low-density a-InGaZnO4 (ρ = 5.53 g/cm³), O atom (bonded to 1 In, 1 Ga and 1 Zn; 2.78 Å from the defect) at an O vacancy holding two H (charge 0; as two H on metals; the missing O was bonded to 1 In and 2 Ga; nearest metals Ga at 1.6 Å, In at 2.2 Å, Ga at 2.5 Å, Zn at 2.9 Å and Ga at 3.6 Å) by r²SCAN (remark: not checked against measurements; a learned potential made the glass; with the core hole its sign may differ) -> initial-state O 1s binding energy relative to the average for oxygen in the defect-free film -0.44 eV, O 1s binding energy shift without final-state effects, relative to the same atom in the absence of the defect -0.31 eV